amorphous WO3 with 4.1 × 10¹⁴ OH/cm² (model of W native oxide), reaction butanal → butanal* (bound by its C and its O), 1.46 nm² cell
functional: rev-vdW-DF2//r²SCAN+rVV10
remark: r2SCAN+rVV10 missed its lab check on barriers; a higher saddle may lie on the way; an unconfirmed saddle; one patch of a glass that a learned potential made
activation barrier relative to the adsorbed state: 1.00 eV
ETS relative to the separated reactants: 0.01 eV

a-InGaZnO4 (low density, 5.53 g/cc), O atom (bonded to 1 In, 1 Ga and 1 Zn; 3.03 Å from the defect) at an O vacancy (charge 0; the missing O was bonded to 1 In, 1 Ga and 1 Zn; nearest metals Zn at 1.4 Å, Ga at 1.7 Å, In at 1.9 Å, Zn at 2.8 Å and Zn at 3.4 Å)
functional: r2SCAN meta-GGA
remark: such values missed their lab check; a learned potential made the glass
¹⁷O C_Q: 4.19 MHz
η (EFG): 0.78

α-quartz SiO2, B_Si–Ge_Si pair, charge -1, atom: Ge with 4 O at 1.71 to 1.76 Å, part of the defect
functional: PBEsol ΔSCF on r²SCAN geometries
remark: such values missed their lab check
Ge 2p XPS chemical shift vs. Ge on the Si site (q = 0): -1.21 eV

clean NiAl(110) surface, reacted Cr(CO)6 (split into C5CrO5 (on Al and Ni) and CO (on Ni)), coverage 1.08 per nm²
functional: r²SCAN on r²SCAN+rVV10 geometries
remark: other products may be lower
work function of the adsorbate-covered surface: 5.45 eV

2H-MoSe2, F_Se center
functional: r²SCAN+rVV10 with HSE06 band edges
remark: a charge may not be stable; this method missed its lab check
lowest value of q among the stable charge states: -1 e

ferroelectric LiNbO3 (R3c), B on Li's site
functional: DD-RSH-CAM
remark: a less sure level
free-to-bound emission linewidth at 300 K (hole capture in charge state +1): 0.74 eV

MoOCl3 + Si2H6 → MoO(SiH3)Cl2 + SiH3Cl (silylation, gas phase)
functional: transition-state theory with Eckart tunneling on r²SCAN-D4//ωB97X-D3(BJ)
remark: not checked against measurements
log₁₀[k∞(100 °C)/(cm³ molec⁻¹ s⁻¹)]: -28.1
log₁₀[k∞(200 °C)/(cm³ molec⁻¹ s⁻¹)]: -25.4
log₁₀[k∞(300 °C)/(cm³ molec⁻¹ s⁻¹)]: -23.6
log₁₀[k∞(400 °C)/(cm³ molec⁻¹ s⁻¹)]: -22.3

SiMeCl3 adsorbed on bare Co(0001), coverage 1.19 per nm², intact
functional: rev-vdW-DF2
remark: the same calculation in r2SCAN+rVV10 missed its lab check; at best metastable, as a reacted form is lower in r2SCAN+rVV10
Ead (negative values indicate attraction to the surface): -0.47 eV